Calculated properties

Cr-Pt-Ag compound CrPt2Ag (P4/mmm) by PBEsol+SOC -> electronic density of states near the Fermi level (within about 0.4 eV) 0.676 states/eV per atom, largest atomic spin magnetic moment 2.258 μB, magnitude of the largest atomic orbital magnetic moment 0.025 μB
Ca2Sc3Se6 (calcium scandium selenide) (C2/m) by r²SCAN+D3(BJ)-ATM -> theoretical E_gap 0.00 eV
Sn-Cu-Ni compound Sn3CuNi2 (R-3c) by PBEsol -> lowest ω_opt(Γ) (< 0 if imaginary) 81.17 cm⁻¹
U2PtC2 (uranium platinum carbide) (I4/mmm) by HSE06 -> net magnetization 0.76 μ_B/atom
ScCuP2Se6 (P-31c) by r²SCAN+D3(BJ) -> mass per unit volume 4.644 g cm⁻³, average nearest-neighbor distance 2.292 angstrom, lattice constant a 6.334 angstrom, c 13.26 angstrom, Cu-site bond length averaged over the 6 nearest neighbours 2.695 angstrom
Ba3Mg2Cu2Sb4 (P-3m1) by vdW-DF3-opt2 (remark: doubtful: the gap is so narrow that the bands may be inverted) -> harmonic average of the effective mass of holes over crystal directions 0.116 m_0
Ni4BSi (P4/mmm) by PET-OMat-S (machine-learned potential) -> Hill-averaged shear modulus GH 61.22 GPa, VRH Young's modulus 166.2 GPa, C11 268.4 GPa, C12 167.2 GPa, C13 144.0 GPa, C33 295.6 GPa
NiPdSi (P4/nmm) by SevenNet-0 (machine-learned potential) (remark: without LO-TO splitting) -> ω_max(Γ) 398 cm⁻¹
Mo-Pt compound Mo3Pt5 (Pbam) by MEAM (force field) (remark: without LO-TO splitting) -> ω_max(Γ) 307 cm⁻¹
TiTa2Fe3 (P4/mmm) by PBEsol+DMFT -> maximum PM-phase persistent d-shell moment 0.797 μB, maximum instantaneous local moment of a d shell 1.818 μB, quasiparticle mass enhancement 1.836
YLuCd2P2O2 (P2/m), constrained to the YLuZn2P2O2 lattice by PBEsol -> median photon energy of the optical transitions 4.615 eV
SrPbHf2O6 (strontium lead hafnium oxide) (Imm2) by r2SCAN -> median photon energy of the optical transitions 7.565 eV
C4H8N2O2Te (P-1) by rVV10 -> theoretical minimum direct energy gap 1.857 eV
Ta-W-Mo compound TaW2Mo5 (P42/mmc) by TPSS -> cell volume per atom 15.9 A^3/atom
Zn3GeO4 (P1) by SevenNet-0 (machine-learned potential) (remark: without LO-TO splitting) -> ω_max(Γ) 683 cm⁻¹
TiSe2 (titanium selenide) (P63/mmc) by vdW-DF-cx (remark: doubtful: it includes the strain energy of another functional's geometry) -> ΔHf -1.07 eV atom⁻¹